First-principles data

formula	symmetry	system	theory	V/N [Å³/atom]
rhombohedral Mg2TiSiO6	#146	-	PBE+U	10
orthorhombic Ta2NbSi6	#21	-1% biaxial strain in the (001) plane	r2SCAN meta-GGA	14